Calculated properties

C1 Ga1 Hf2 in R3m, tin-on-gallium substitution (SnGa), 1 in 7; r²SCAN; DOS near E$_F$ (about ±0.4 eV) 0.304 states/eV per atom
Ag1 I1 Te1 in C2/m, (010) face, 4.2 Å film; PBEsol; ionisation energy 5.22 eV
Cs1 Pd1 Te1 in C2/m, (010) face, 9.1 Å film; vdW-DF3-opt1 (remark: doubtful: it includes the strain energy of another functional's geometry); specific surface energy 0.66 J m-2
Cd3 S1 Te4 Zn2 in Cm; PBEsol (remark: doubtful: it relaxed to a cell whose proportions differ from the given one's by over 8%); directional harmonic mean hole mass ⟨1/m$_h$*⟩⁻¹ 0.409 mₑ
Zn3Ga2Si3N8 in Cmm2, neutral N vacancy (next to 1 Ga and 3 Si), 32-atom cell; r²SCAN+D4 (remark: doubtful); total spin moment m$_s$ of the cell 0.333 Bohr magnetons; maximum site-projected spin moment 0.034 Bohr magnetons
Ir1 La2 Mg4 Rh1 in Amm2; PBEsol; formation enthalpy -0.42 eV atom⁻¹
As1 S2 Sb2 in C2/m; PBE0; theoretical widest gap in the density of states around E$_F$ 1.230 eV; theoretical energy gap between occupied and unoccupied states 1.230 eV
Sc2 Te3 in P2$_1$/m, (010) face, 8.1 Å film; HSE06; conduction band minimum below the vacuum level 4.16 eV
S1 Sc3 Se2 in Immm, (001) face, 22.8 Å film; r²SCAN; specific surface energy 0.75 J m-2
Cd3 Mg1 S2 Se2 in R3m, (11-20) face, 10.5 Å film; r²SCAN; specific surface energy 0.43 J m-2
La2 O9 Si1 Ti2 in C2/m, vanadium-on-titanium substitution (site 1 of 2), 1 in 4; HSE06 (remark: doubtful); theoretical widest gap in the density of states around E$_F$ 2.782 eV; total spin moment m$_s$ of the cell 1 Bohr magnetons
In3 La3 Ni1 Pt2 in P31m, neutral native nickel interstitial (Ni$_{i}$), 27-atom cell; r²SCAN; largest host-atom relaxation distance 0.397 angstrom
TiAs in P213, (001) surface, 7.5 Å film; HSE06 (remark: doubtful: it includes the strain energy of another functional's geometry); specific surface energy 0.66 J m-2
Fe1 Pd3 in R-3m, (11-20) face, 6.8 Å film; LDA (remark: doubtful: it includes the strain energy of another functional's geometry); specific surface energy 2.31 J m-2
Au14 In1 Pd1 in Amm2, neutral interstitial hydrogen (H$_{i}$), 32-atom cell; HSE06; DOS near E$_F$ (about ±0.4 eV) 0.238 states/eV per atom
Ba1 Bi1 Cu1 in P-6m2; HSE06 (remark: doubtful: it includes the strain energy of another functional's geometry); formation enthalpy -0.71 eV atom⁻¹